First-principles data

Q: What does r²SCAN+rVV10 give for PtSbTe (space group P2<sub>1</sub>3, cubic)?
A: The bulk modulus B<sub>0</sub> is 106 GPa.

Task: estimate the r2SCAN result for LiHgAl<sub>3</sub>Si<sub>3</sub>O<sub>12</sub> (space group P-1, triclinic).
Answer: bulk modulus B<sub>0</sub> 117 GPa

Q: What does r2SCAN give for Na<sub>2</sub>Ta<sub>5</sub>N<sub>8</sub> (space group P2/m, monoclinic)?
A: The bulk modulus B<sub>0</sub> is 184 GPa.

Task: estimate the r2SCAN result for Ca<sub>3</sub>AgSi<sub>3</sub> (space group Imm2, orthorhombic).
Answer: bulk modulus B<sub>0</sub> 58 GPa

Task: estimate the PBEsol result for CaY<sub>4</sub>Sb<sub>4</sub>Te (space group I4/mmm, tetragonal).
Answer: bulk modulus B<sub>0</sub> 60 GPa

Task: estimate the r2SCAN result for Sc<sub>6</sub>N<sub>5</sub> (space group C2/m, monoclinic).
Answer: bulk modulus B<sub>0</sub> 175 GPa

Task: estimate the r2SCAN result for Ta<sub>4</sub>FeSi (space group P4/mcc, tetragonal).
Answer: bulk modulus B<sub>0</sub> 219 GPa

Task: estimate the PBEsol result for Mo<sub>4</sub>RuOsSi<sub>2</sub> (space group P4mm, tetragonal).
Answer: bulk modulus B<sub>0</sub> 262 GPa

Task: estimate the r2SCAN result for Sc<sub>2</sub>AuGa (space group Fm-3m, cubic).
Answer: bulk modulus B<sub>0</sub> 100 GPa

Task: estimate the r²SCAN+rVV10 result for MgBeSn<sub>2</sub>As<sub>4</sub> (space group I-4, tetragonal).
Answer: bulk modulus B<sub>0</sub> 62 GPa

Q: What does r²SCAN+rVV10 give for Nd<sub>4</sub>Te<sub>3</sub> (space group I-43d, cubic)?
A: The bulk modulus B<sub>0</sub> is 70 GPa.

Q: What does r²SCAN+rVV10 give for Ca<sub>5</sub>YWO<sub>7</sub>F<sub>5</sub> (space group P1, triclinic)?
A: The bulk modulus B<sub>0</sub> is 110 GPa.

Task: estimate the r2SCAN result for Ca<sub>2</sub>Pd<sub>2</sub>Ga (space group Immm, orthorhombic).
Answer: bulk modulus B<sub>0</sub> 68 GPa

Task: estimate the r2SCAN result for Ba<sub>2</sub>FePdCuZnAs<sub>4</sub> (space group Pccm, orthorhombic).
Answer: bulk modulus B<sub>0</sub> 62 GPa

Q: What does r2SCAN give for δ-AuSn (space group P63/mmc)?
A: The bulk modulus B<sub>0</sub> is 86 GPa.

Task: estimate the r²SCAN+rVV10 result for BaInAsTe (space group P2<sub>1</sub>/c, monoclinic).
Answer: bulk modulus B<sub>0</sub> 24 GPa